First-principles data

Crystal; Symmetry; System; Functional; Remark; Energy of formation [eV]
Bi3Ga2In; P3m1; neutral bismuth-site vacancy (next to 4 Ga), pure-element reservoirs, 24-atom supercell; GGA-PBE; -; 1.8
spinel Rh2MgO4; -; neutral magnesium-site vacancy, pure-element reservoirs, 28-atom supercell; vdW-DF-C09; doubtful: it includes the strain energy of another functional's geometry; 5.1